{"formula": "MgZnGa4O8", "sg": "R3m", "xc": "r²SCAN", "lowest optical phonon at the zone centre (negative if imaginary) [cm⁻¹]": 134.0, "mean lattice thermal conductivity at 300 K [W/(m K)]": 19.85, "lattice thermal conductivity across the c axis at 300 K [W/(m K)]": 20.11, "lattice thermal conductivity along the c axis at 300 K [W/(m K)]": 19.34, "mean lattice thermal conductivity at 300 K with a single isotope of each element [W/(m K)]": 20.12, "experiment": "Zn0.5Mg0.5Ga2O4 (alloy, spinel, Fd-3m): thermal conductivity = 10.34 W/(m K) (single crystal, 298 K)"}
{"formula": "Ga3Y6Cd2Si", "sg": "I4mm", "xc": "SevenNet-l3i5 (machine-learned potential)", "lowest optical phonon at the zone centre (negative if imaginary) [cm⁻¹]": 51.49}
{"formula": "1T-PdSe2", "sg": "P-3m1", "xc": "r2SCAN+rVV10", "lowest optical phonon at the zone centre (negative if imaginary) [cm⁻¹]": 126.4}
{"formula": "Co4N", "sg": "Pm-3m", "case": "+2.4% biaxial strain in the (001) plane, other dimensions held", "xc": "r²SCAN", "lowest optical phonon at the zone centre (negative if imaginary) [cm⁻¹]": 114.4}
{"formula": "stannic oxide", "sg": "P-3m1", "xc": "r2SCAN+D3(BJ)", "lowest optical phonon at the zone centre (negative if imaginary) [cm⁻¹]": 419.5}
{"formula": "ZrMg2N2", "sg": "P-3m1", "xc": "PET-OMAD-S (machine-learned potential)", "lowest optical phonon at the zone centre (negative if imaginary) [cm⁻¹]": 171.4}
{"formula": "Pd2CsH", "sg": "Fd-3m", "xc": "optB88-vdW", "lowest optical phonon at the zone centre (negative if imaginary) [cm⁻¹]": 63.37}
{"formula": "NiCoB2", "sg": "Pmn2_1", "xc": "PET-OMat-S (machine-learned potential)", "lowest optical phonon at the zone centre (negative if imaginary) [cm⁻¹]": 186.4}
{"formula": "InCdScO4", "sg": "R3m", "xc": "MACE-MPA-0 (machine-learned potential)", "lowest optical phonon at the zone centre (negative if imaginary) [cm⁻¹]": 56.36}
{"formula": "InGa3P3Sb", "sg": "R3m", "case": "+0.5% biaxial strain in the (0001) plane", "xc": "r²SCAN", "lowest optical phonon at the zone centre (negative if imaginary) [cm⁻¹]": 45.85}
{"formula": "Mo2VHf2", "sg": "R-3m", "xc": "HSE", "lowest optical phonon at the zone centre (negative if imaginary) [cm⁻¹]": 118.1}
{"formula": "Ti2CaSrN4", "sg": "P4mm", "xc": "PET-OMAD-S (machine-learned potential)", "lowest optical phonon at the zone centre (negative if imaginary) [cm⁻¹]": 123.2}
{"formula": "CuIrZn4", "sg": "I4/mmm", "xc": "GGA-PBEsol", "lowest optical phonon at the zone centre (negative if imaginary) [cm⁻¹]": 50.63}
{"formula": "AlY2N3", "sg": "Immm", "xc": "r2SCAN+D3(BJ)-ATM", "lowest optical phonon at the zone centre (negative if imaginary) [cm⁻¹]": -296.7, "mean electronic relative permittivity": 7.716, "long-wavelength refractive index (mean over directions)": 2.778}
{"formula": "Cd5SSeTe3", "sg": "R3m", "case": "uniaxial strain ε = +1.6% along [0001]", "xc": "GGA-PBEsol", "lowest optical phonon at the zone centre (negative if imaginary) [cm⁻¹]": 21.07}
{"formula": "Sn2SrBaS4", "sg": "P2/m", "xc": "PET-OMat-S (machine-learned potential)", "lowest optical phonon at the zone centre (negative if imaginary) [cm⁻¹]": -51.95}